U$_2$RuC$_2$ (uranium ruthenium carbide) in I4/mmm, No. 139 was studied in PET-OMat-S (machine-learned potential), where its volume equals 15 Å³ per atom.

Within r2SCAN+rVV10, Ge3ZnO4 in Pm is found to have a volume of 15 Å³ per atom.

ordered Ta$_{0.5}$Nb$_{1.5}$C in Pmc2$_1$, No. 26 was studied in PET-OMat-S (machine-learned potential), where its volume equals 14 Å³ per atom.

Within HSE, ordered Mg$_{0.4}$Cd$_{0.1}$Hg$_{0.5}$Te in C2, No. 5 is found to have a volume of 35 Å³ per atom.

ordered Mg$_{1.5}$Zn$_{0.5}$GaPN$_4$ in P1, No. 1 was studied in r²SCAN, where its volume equals 11 Å³ per atom.

Na$_2$LaYTe$_3$S in Pm, No. 6 was studied in r²SCAN, where its volume equals 31 Å³ per atom.

intermetallic La$_4$YCu$_5$ in P4/mmm, No. 123 was studied in r²SCAN, where its volume equals 23 Å³ per atom.

ZrHf2Se5S in Cm was studied in rev-vdW-DF2, where its volume equals 25 Å³ per atom.

Within GGA-PBEsol, Ti3TaIn2 in P-3m1 is found to have a volume of 18 Å³ per atom.

Within GGA-PBEsol, SrAl$_2$S$_4$ (strontium aluminum sulfide) in Cccm, No. 66 is found to have a volume of 23 Å³ per atom.

EuCu2Al in C2/m was studied in PET-OMat-S (machine-learned potential), where its volume equals 20 Å³ per atom.

Within HSE, ordered In$_{0.5}$Al$_{0.5}$P$_{0.25}$Sb$_{0.25}$As$_{0.5}$ in Cmm2, No. 35 is found to have a volume of 26 Å³ per atom.